DFT results

With DFT-r2SCAN, we obtain for monoclinic zirconium copper germanide Zr2CuGe2 (#12) a single-crystal elastic constant C46 of -3.5 GPa.
Calculations on monoclinic B2Ni8Si (#12) with DFT-r2SCAN yield a single-crystal elastic constant C44 of 77.7 GPa, a single-crystal elastic constant C55 of 93.3 GPa, a single-crystal elastic constant C66 of 13.8 GPa, a single-crystal elastic constant C15 of -24.2 GPa, a single-crystal elastic constant C25 of 9.6 GPa and a single-crystal elastic constant C35 of -0.5 GPa.
Calculations on rhombohedral HoAl3 intermetallic (#166) with DFT-r2SCAN yield a single-crystal elastic constant C11 of 157 GPa, a single-crystal elastic constant C12 of 34.3 GPa, a single-crystal elastic constant C13 of 47.2 GPa, a single-crystal elastic constant C33 of 179 GPa, a single-crystal elastic constant C44 of 79.6 GPa and a single-crystal elastic constant C14 of -1.0 GPa.
Calculations on hexagonal chromium metaphosphate (#188) with r2SCAN+U yield a single-crystal elastic constant C11 of 123 GPa, a single-crystal elastic constant C12 of 16.6 GPa, a single-crystal elastic constant C13 of 31.9 GPa, a single-crystal elastic constant C33 of 141 GPa and a single-crystal elastic constant C44 of 5.1 GPa.
With DFT-r2SCAN, we obtain for Pt2CdZn (P4/mmm) a single-crystal elastic constant C11 of 276 GPa, a single-crystal elastic constant C12 of 105 GPa, a single-crystal elastic constant C13 of 149 GPa, a single-crystal elastic constant C33 of 231 GPa, a single-crystal elastic constant C44 of 71.6 GPa and a single-crystal elastic constant C66 of 52.9 GPa.
With DFT-r2SCAN, we obtain for Sm2AlGe6 (C2/m) a single-crystal elastic constant C46 of 0.6 GPa.
With DFT-r2SCAN, we obtain for rhombohedral La3Rh7Cu2 intermetallic (#166) a single-crystal elastic constant C11 of 227 GPa, a single-crystal elastic constant C12 of 133 GPa, a single-crystal elastic constant C13 of 100 GPa, a single-crystal elastic constant C33 of 236 GPa, a single-crystal elastic constant C44 of 35.0 GPa and a single-crystal elastic constant C14 of 16.0 GPa.
Calculations on CoInAs (Pmn21) with DFT-r2SCAN yield a single-crystal elastic constant C11 of 128 GPa, a single-crystal elastic constant C12 of 82.6 GPa, a single-crystal elastic constant C13 of 71.3 GPa, a single-crystal elastic constant C22 of 102 GPa, a single-crystal elastic constant C23 of 102 GPa and a single-crystal elastic constant C33 of 145 GPa.
Calculations on tetragonal niobium iron phosphide Nb4FeP (#124) with DFT-r2SCAN yield a single-crystal elastic constant C11 of 309 GPa, a single-crystal elastic constant C12 of 139 GPa, a single-crystal elastic constant C13 of 133 GPa, a single-crystal elastic constant C33 of 316 GPa, a single-crystal elastic constant C44 of 93.2 GPa and a single-crystal elastic constant C66 of 103 GPa.
With DFT-r2SCAN, we obtain for triclinic magnesium tantalum oxide Mg2Ta2O7 (#2) a single-crystal elastic constant C24 of 0.2 GPa, a single-crystal elastic constant C25 of 17.9 GPa, a single-crystal elastic constant C26 of -1.5 GPa, a single-crystal elastic constant C34 of 4.0 GPa, a single-crystal elastic constant C35 of 3.2 GPa and a single-crystal elastic constant C36 of 10.2 GPa.
Calculations on monoclinic CCa2Fe2Ge2 (#12) with DFT-r2SCAN yield a single-crystal elastic constant C44 of 61.9 GPa, a single-crystal elastic constant C55 of 51.9 GPa, a single-crystal elastic constant C66 of 51.5 GPa, a single-crystal elastic constant C15 of 9.1 GPa, a single-crystal elastic constant C25 of 9.4 GPa and a single-crystal elastic constant C35 of -13.6 GPa.
With DFT-r2SCAN, we obtain for rhombohedral lanthanum yttrium scandium selenide La4YSc3Se8 (#166) a single-crystal elastic constant C11 of 123 GPa, a single-crystal elastic constant C12 of 38.9 GPa, a single-crystal elastic constant C13 of 69.4 GPa, a single-crystal elastic constant C33 of 103 GPa, a single-crystal elastic constant C44 of 61.9 GPa and a single-crystal elastic constant C14 of -27.4 GPa.
Calculations on monoclinic titanium trifluoride (#15) with r2SCAN+U yield a single-crystal elastic constant C44 of 34.7 GPa, a single-crystal elastic constant C55 of 37.5 GPa, a single-crystal elastic constant C66 of 28.6 GPa, a single-crystal elastic constant C15 of 22.5 GPa, a single-crystal elastic constant C25 of -22.9 GPa and a single-crystal elastic constant C35 of 2.6 GPa.
With r2SCAN+U, we obtain for monoclinic nickel vanadium oxide Ni2V4O9 (#9) a single-crystal elastic constant C44 of 90.4 GPa, a single-crystal elastic constant C55 of 89.3 GPa, a single-crystal elastic constant C66 of 86.4 GPa, a single-crystal elastic constant C15 of 1.0 GPa, a single-crystal elastic constant C25 of -0.3 GPa and a single-crystal elastic constant C35 of 4.8 GPa.
Calculations on Fe4Al3Si (P4/mmm) with DFT-r2SCAN yield a single-crystal elastic constant C11 of 333 GPa, a single-crystal elastic constant C12 of 74.4 GPa, a single-crystal elastic constant C13 of 116 GPa, a single-crystal elastic constant C33 of 228 GPa, a single-crystal elastic constant C44 of 128 GPa and a single-crystal elastic constant C66 of 106 GPa.
Calculations on C12H26Cl2N2O4Pd (P-1) with r2SCAN+rVV10 yield a single-crystal elastic constant C45 of -2.1 GPa, a single-crystal elastic constant C46 of 0.5 GPa and a single-crystal elastic constant C56 of 2.2 GPa.
With DFT-r2SCAN, we obtain for Sc6Ge2SbTe3 (C2/m) a single-crystal elastic constant C46 of -6.1 GPa.
Calculations on tetragonal ordered Ta1.5Nb0.5Mn (#123) with DFT-r2SCAN yield a single-crystal elastic constant C11 of 381 GPa, a single-crystal elastic constant C12 of 161 GPa, a single-crystal elastic constant C13 of 161 GPa, a single-crystal elastic constant C33 of 309 GPa, a single-crystal elastic constant C44 of 91.0 GPa and a single-crystal elastic constant C66 of 73.9 GPa.
With DFT-r2SCAN, we obtain for Pd2ZnAl (Fm-3m) a single-crystal elastic constant C11 of 185 GPa, a single-crystal elastic constant C12 of 158 GPa and a single-crystal elastic constant C44 of 86.2 GPa.
With DFT-r2SCAN, we obtain for monoclinic holmium cobalt germanide Ho2CoGe2 (#12) a single-crystal elastic constant C44 of 62.2 GPa, a single-crystal elastic constant C55 of 52.0 GPa, a single-crystal elastic constant C66 of 73.1 GPa, a single-crystal elastic constant C15 of -2.1 GPa, a single-crystal elastic constant C25 of 0.8 GPa and a single-crystal elastic constant C35 of 7.2 GPa.
Calculations on monoclinic MnAu6Sn intermetallic (#12) with DFT-r2SCAN yield a single-crystal elastic constant C44 of 31.2 GPa, a single-crystal elastic constant C55 of 19.9 GPa, a single-crystal elastic constant C66 of 30.5 GPa, a single-crystal elastic constant C15 of -5.5 GPa, a single-crystal elastic constant C25 of -1.8 GPa and a single-crystal elastic constant C35 of 2.2 GPa.
Calculations on monoclinic AsLa4SbSe2 (#10) with r2SCAN+rVV10 yield a single-crystal elastic constant C46 of 23.3 GPa.
Calculations on inverse spinel magnesium ferrite (#74) with r2SCAN+U yield a single-crystal elastic constant C11 of 309 GPa, a single-crystal elastic constant C12 of 105 GPa, a single-crystal elastic constant C13 of 138 GPa, a single-crystal elastic constant C22 of 300 GPa, a single-crystal elastic constant C23 of 146 GPa and a single-crystal elastic constant C33 of 269 GPa.
With r2SCAN+rVV10, we obtain for orthorhombic AsGeLa2 (#63) a single-crystal elastic constant C11 of 129 GPa, a single-crystal elastic constant C12 of 42.7 GPa, a single-crystal elastic constant C13 of 58.9 GPa, a single-crystal elastic constant C22 of 115 GPa, a single-crystal elastic constant C23 of 28.3 GPa and a single-crystal elastic constant C33 of 119 GPa.